Crystal & Case & Theory & Remark & Estimated final outward KE of ejected Si following a recoil of 31.24 eV [eV] \\
\hline
Si(100)-(2×1), with one H on each dimer atom, then modified (H replaced by I: 1.7 per nm²) & recoil ejection of SiI from the surface, kick along the outward normal to the group SiI as a whole, which has 3 Si-Si bonds to the surface and whose Si lies 2.28 Å below the highest atom, 1.18 nm² cell at 0 K & r2SCAN molecular dynamics & not checked against measurements & 0.31 \\